Calculated properties

When Li5GaS4 [P21/m, monoclinic] is calculated with DFT (r2SCAN), the rms displacement at 298 K (Li, a) is 0.160 Å, the rms displacement at 298 K (Li, b) is 0.165 Å, the rms displacement at 298 K (Li, c) is 0.164 Å, the rms displacement at 298 K (Ga, a) is 0.098 Å, the rms displacement at 298 K (Ga, b) is 0.106 Å and the rms displacement at 298 K (Ga, c) is 0.109 Å.
We ran DFT (r2SCAN) on Ag2ZnF5 [Cc, monoclinic] and found that its energy above hull is 39 meV/atom, its cohesive energy is 3.18 eV/atom and its density is 5.75 g/cm³.
When Ba2Mn2Bi2O [P63/mmc, hexagonal] is calculated with r2SCAN+rVV10, the mean phonon frequency is 144 cm-1, the Debye temperature of the mean phonon frequency is 275 K, the widest phonon gap is 267 cm-1, the zero point energy is 26.7 meV/atom and the isochoric specific heat at 298 K is 0.201 J/(g K).
We ran r2SCAN+rVV10 on Gd7CoI12 [P1] (at 600 K) and found that its median free path (heat carriers) is 14 nm, its median speed (heat carriers) is 1.4 km/s and its median lifetime (heat carriers) is 8.6 ps.